Computed values

Zn on Ga's site next to a vacancy of As in zinc-blende GaAs (space group F-43m) (charge -1, spin 1/2, about Cs symmetry, nucleus: As with 4 Ga at 2.45 to 2.49 Å, 2.49 Å from the atom with the most spin) was studied in HSE06 (remark: this charge is never the stable one; the isotropic part lacks core polarization; in a test radical the isotropic part was over 25% off the all-electron value), where its ⁷⁵As principal hyperfine coupling constant of smallest magnitude equals 105 MHz, its ⁷⁵As principal hyperfine coupling constant of intermediate magnitude equals 109 MHz and its ⁷⁵As principal hyperfine coupling constant of largest magnitude equals 154 MHz.